Q: What does HSE06 at r2SCAN's lattice give for the carbon-silicon pair (CO–SiHf) in monoclinic HfO₂ (P2₁/c) (charge +4, at a 3-fold site of O, C1 symmetry, local vibrational mode: the highest of 3, mainly a stretch of O-C) (remark: its lab check passed, but had no case like this)?
A: The harmonic wavenumber is 1574 cm-1.

Q: What does r2SCAN+rVV10 give for a gain peak (mostly the antisymmetric stretch of H bonded to two Si) in the infrared difference spectrum (after less before, reacting groups only, field normal to the surface, 20 cm-1 line width) of the step Si2H5* → SiH* + SiH4(g) (at two bonded surface atoms (Si-Si2H5 and Si-H)) on otherwise H-covered Si(110) (1.3 nm² cell) (remark: the product may have lower forms)?
A: The harmonic wavenumber is 1332 cm-1.

Q: What does r2SCAN+rVV10 give for the band of the antisymmetric Si-N stretch of NH bonded to two Si (one mode per cell) at the reacting site before the step N-H* + Hf(OMe)4 → N-Hf(OMe)3* + MeOH on β-Si3N4(0001) with 6.0 NH2 and 6.0 NH per nm² (1.5 nm² cell) (remark: such values missed their lab check in r2SCAN+rVV10; less sure, as it couples to atoms that were held)?
A: The harmonic wavenumber is 950 cm-1.

Q: What does RPBE at r2SCAN's lattice give for the arsenic-hydrogen pair (As_Si–Hᵢ) in 4H-CSi (P6₃mc) (4H polytype, charge 0, Cs symmetry, local vibrational mode: the highest of 3)?
A: The harmonic wavenumber is 1465 cm-1.

Q: What does r2SCAN+rVV10 give for a gain peak (mostly the symmetric N-H stretch of hydrogen-bonded NH2 bonded to Si) in the infrared difference spectrum (after less before, reacting groups only, field normal to the surface, 20 cm-1 line width) of the step N-H* + Hf(NEtMe)4 → N-Hf(NEtMe)3* + HNEtMe on (101) facet of SiO₂ (α-cristobalite) terminated by NH₂ at an areal density of 4.9 nm⁻² (cell area 1.6 nm²) (remark: such values missed their lab check in r2SCAN+rVV10; one of several forms of this termination; the product may have lower forms)?
A: The harmonic wavenumber is 3412 cm-1.

Task: estimate the ωB97X-D3(BJ) result for gaseous S(O)H2 (name: dihydridooxosulfur).
Answer: harmonic wavenumber (mode 1 of 6 in ascending order) 1017 cm-1, harmonic wavenumber (mode 2 of 6 in ascending order) 1085 cm-1, harmonic wavenumber (mode 3 of 6 in ascending order) 1145 cm-1, harmonic wavenumber (mode 4 of 6 in ascending order) 1271 cm-1, harmonic wavenumber (mode 5 of 6 in ascending order) 2465 cm-1 and harmonic wavenumber (mode 6 of 6 in ascending order) 2469 cm-1